rev-vdW-DF2 run on atomic C adlayer on the Si/Ti-terminated C54-TiSi2(131) surface (a < b < c), in-plane cell area 1.11 nm² (remark: the surface itself rearranges; lies above a mixture of thinner and denser layers in rev-vdW-DF2; may be far too high, as forms that rebuild the surface were set aside) finished: work function of the adsorbate-covered surface at 9.0 per nm² = 4.86 eV, mean net charge per adsorbate from Bader analysis, coverage 9.0 per nm² = -2.28 e